{"compound": "rutile TiO2 with 1 Ti replaced by Sc and 1 by Sb in a supercell of 16 formula units", "system": "lowest arrangement found, stress-free, space group Fmmm, the ideal rutile cell's axes a ≤ b, single domain at 0 K and fixed strain", "method": "LDA", "remark": "the same calculation in r2SCAN+rVV10 missed its lab check; a very soft mode makes the permittivity uncertain along one axis; functionals disagree over twofold along one direction; functionals disagree on whether it's polar; undoped rutile TiO2 comes out much too soft", "lowest principal static permittivity": 351, "middle principal static permittivity": 458, "highest principal static permittivity": 2790}
{"compound": "a 5-atom W cluster on bare RuAl(110)", "system": "lowest heaped or upright form", "method": "PBEsol", "shortest W-W distance within the cluster [Å]": 2.49, "shortest distance to a surface Ru atom [Å]": 2.48, "net Bader charge on the cluster [e]": 0.13, "net Hirshfeld spin moment on the cluster [μB]": 0.0, "adhesion energy against the free cluster frozen in this shape (positive if bound) [eV]": 17.62}
{"compound": "amorphous InGaZnO_x (In/Ga/Zn molar ratio 3/1/1)", "system": "Zn atom (bonded to 4 O; 3.67 Å from the defect) at interstitial H (charge -1; as a hydroxyl; nearest metals In at 2.7 Å, In at 2.7 Å, In at 2.7 Å, In at 2.8 Å and Ga at 3.1 Å)", "method": "LAK on r2SCAN geometries", "remark": "such values missed their lab check; a learned potential made the glass; metals trap two of the electrons, and in HSE06 such forms are almost never as stable as charge +1; includes a lasting rearrangement of the glass", "quadrupole coupling C_Q of ⁶⁷Zn [MHz]": 12.6}
{"compound": "zinc blende SiGe", "space_group": "F-43m, no. 216", "system": "Cu_{Si}, ordered alloy, total magnetic moment 1 μB for q = 0 and 0 μB for q = -1", "method": "DD-r2SCAN", "remark": "the spin is unsure; a lower electronic state was found; from an extrapolated curve; such values missed their lab check", "relaxation energy (charge 0, from the geometry of charge -1) [eV]": 0.06, "Huang Rhys factor (charge 0, from the geometry of charge -1)": 6.8}
{"compound": "amorphous InGaZnO_x (In/Ga/Zn molar ratio 1/3/6)", "system": "O atom (bonded to 2 Ga and 1 Zn; 3.31 Å from the defect) at an O vacancy (charge 0; the missing O was bonded to 1 Ga and 3 Zn; nearest metals Zn at 1.5 Å, Ga at 2.2 Å, Zn at 2.4 Å, Zn at 2.6 Å and Ga at 3.1 Å)", "method": "LAK on r2SCAN geometries", "remark": "such values missed their lab check; a learned potential made the glass; it may ionize in a larger cell", "quadrupole coupling C_Q of ¹⁷O [MHz]": 2.80}
{"compound": "SiO2/Si0.25Ge0.75(001) with the substrate at its relaxed lattice constant", "system": "O atom (bonded to 2 Si at 1.61 Å with an angle of 135°; 3.5 Å from the defect's centre; 2.2 Å into the amorphous SiO2 from the interface) at a Ge dangling bond (backed by two Ge and one Si) with added F (charge 0; 0.2 Å into the amorphous SiO2 from the interface) in a stack", "method": "r2SCAN ΔSCF on HSE06 geometries", "remark": "atoms' shifts narrowly missed their lab check; one small model of the interface; the alloy is an ordered stand-in", "core-level O 1s binding-energy shift (relative to the same atom without the defect) [eV]": -0.10}
{"compound": "bare monoclinic ZrO2(-111)", "system": "N atom (bonded to 2 C and Zr, and to Zr of the surface; one of 2 alike) of intact adsorbed Zr(NMe2)4, coverage 0.75 per nm²", "method": "r2SCAN ΔSCF on r2SCAN+rVV10 geometries", "remark": "not checked against measurements; at best metastable, as a reacted form is lower", "core-level N 1s binding-energy shift (relative to N bonded to 2 C and Zr in gaseous Zr(NMe2)4) [eV]": -0.22, "initial-state part of the N 1s shift (relative to N bonded to 2 C and Zr in gaseous Zr(NMe2)4) [eV]": 0.82, "final-state (screening) part of the N 1s shift (relative to N bonded to 2 C and Zr in gaseous Zr(NMe2)4) [eV]": -1.04}
{"compound": "zinc blende gallium monoarsenide", "space_group": "F-43m, no. 216", "system": "Ga_{As}–Ga_{As} complex, charge -1, spin 1/2, about C1 symmetry, nucleus: As with 4 Ga at 2.45 to 2.47 Å, 3.99 Å from the atom with the most spin", "method": "PBEsol on HSE06 geometries", "remark": "sensitive to the k-mesh; rough, as it's sensitive to the k-mesh; the isotropic part lacks core polarization; in a test radical the isotropic part was over 25% off the all-electron value", "isotropic ⁷⁵As hyperfine coupling a [MHz]": 21.6, "axial ⁷⁵As hyperfine coupling b (A∥ = a + 2b) [MHz]": 17.0}
{"compound": "a-Ga2O3", "system": "O atom (neighbours Ga at 1.89 Å (which has 4 O), Ga at 1.93 Å (4 O), Ga at 1.98 Å (4 O); 2.02 Å from the defect) at an O vacancy (charge +2; the missing O was bonded to 3 Ga; nearest metals Ga at 2.3 Å, Ga at 2.3 Å, Ga at 2.5 Å, Ga at 3.1 Å and Ga at 3.1 Å), spectrum broadened by 1 eV, photon energies calibrated using the experimental ZnO peak", "method": "r2SCAN with half a core hole", "remark": "such values missed their lab check; a learned potential made the glass", "onset of the O K-edge absorption (where the cross-section reaches 0.25 Mb) [eV]": 532.77, "centroid of the O K-edge absorption (over 528 to 548 eV) [eV]": 538.91, "peak energy of the O K-edge absorption (1st of 3 peaks) [eV]": 534.5, "peak energy of the O K-edge absorption (2nd of 3 peaks) [eV]": 538.0, "peak energy of the O K-edge absorption (3rd of 3 peaks) [eV]": 543.8}
{"compound": "dissociative ionization of gaseous Mn(SiH3)(CO)5 to Mn(CO)5⁺ + SiH3 + 2e⁻ by electron impact", "method": "r2SCAN-D4//ωB97X-D3(BJ)", "remark": "not checked against measurements; the double hybrid and the other functionals disagree", "thermochemical threshold energy at 0 K [eV]": 10.39}
{"compound": "polar o-HfO2 co-doped on the cation sublattice with Y (9.38%) and V (9.38%)", "system": "relaxed lattice parameters and positions (zero stress), one Hf26Y3V3O64 SQS, no configurational averaging", "method": "LDA", "remark": "not checked against measurements", "mean optical permittivity": 5.51}
{"compound": "β-Si3N4(0001) with 6.0 NH2 and 6.0 NH per nm²", "system": "Si atom (in I3Si; bonded to 3 I, and to N of the surface) of the adsorbed product of the step N-H* + SiI4 → N-SiI3* + HI, coverage 0.67 per nm²", "method": "r2SCAN ΔSCF on r2SCAN+rVV10 geometries", "remark": "its lab check passed, but had no case like this; the product may have lower forms", "core-level Si 2p3/2 binding energy (from the vacuum level of the adsorbate-free surface, calibrated to one measured line) [eV]": 106.64, "core-level Si 2p3/2 binding-energy shift (relative to the substrate's own line) [eV]": 1.97, "initial-state part of the Si 2p3/2 shift (relative to the substrate's own line) [eV]": 2.39, "final-state (screening) part of the Si 2p3/2 shift (relative to the substrate's own line) [eV]": -0.42}